Simulation summary

Task: estimate the HSE06+D3(BJ) result for Nb$_{2}$Ti$_{2}$SeS [Imma, no. 74] (shear strain of +3.38% between the [010] and [001] directions).
Answer: mean density of states in a window of roughly ±0.4 eV centred on E$_{F}$ 0.429 states/eV per atom, strain energy per atom 3.384 meV atom⁻¹ and tangential stress 2.017 GPa

Q: What does DFT-r2SCAN give for niobium monocarbide (NbC) [Amm2, no. 38]?
A: The D$_{calc}$ is 7.509 g/cm^3, the mean nearest-neighbor separation is 2.273 Å and the avg. distance from C to its 6 NNs is 2.273 Å.
Measurements on NbC (face-centred cubic, Fm-3m) find a density of 7.8 g/cm³.